First-principles data

orthorhombic Al1 As1 In1 P1 in Pmm2, No. 25 by DFT (PBEsol) => unit-cell edge length a 4.065 angstrom, lattice parameter b 4.092 angstrom, c lattice constant 5.769 angstrom, volumetric mass density 4.286 g/cm3, average nearest-neighbor distance 2.450 angstrom, distance from aluminum to the closest atom in its first coordination shell 2.399 angstrom
A15 Mo₃Os by DFT (PBEsol) => unit-cell edge length a 4.942 angstrom, volumetric mass density 13.15 g/cm3, average nearest-neighbor distance 2.544 angstrom; vs experimental value: a = 4.969 Å (A15), density = 13.1 g/cm³ (approximate)
hexagonal N3 Ti1 W2 in P-6m2, No. 187 by DFT (PBEsol) => unit-cell edge length a 2.851 angstrom, c lattice constant 8.392 angstrom, volumetric mass density 12.86 g/cm3, average nearest-neighbor distance 2.145 angstrom
wurtzite AlN, -2% (0001) biaxial strain by DFT (PBEsol) => unit-cell edge length a 3.058 angstrom, c lattice constant 5.055 angstrom, volumetric mass density 3.324 g/cm3, average nearest-neighbor distance 1.874 angstrom, distance from nitrogen to the closest atom in its first coordination shell 1.874 angstrom, maximum first-shell bond length around nitrogen 1.900 angstrom; vs experimental value: unstrained AlN (wurtzite, P63mc): a = 3.112, c = 4.982 Å, density = 3.3 g/cm³ (298 K)